Calculated properties

Formula & Space group & Functional & Mean atomic volume [A^3/atom] \\
\hline
V$_4$CrMo intermetallic & Cmmm, no. 65 & HISS & 13.0 \\